one Cl2 molecule on free-standing graphene with a six-atom hole (one ring) whose 6 rim atoms are replaced by N, in its well within the opening by r2SCAN+rVV10 -> center-of-mass distance from the midplane of the sheet 0.00 Å, lateral distance of the center of mass from the defect center 0.00 Å, acute angle between the molecule's axis and the sheet's normal 0 degrees, QTAIM charge of the molecule 0.05 e, d_min(Cl_mol–N_sheet) 3.02 Å, Cl-Cl bond length in the molecule 1.953 Å